First-principles data

TaNbTe$_{8}$ (P422, no. 89) | PBEsol | enthalpy of formation -0.3 eV/atom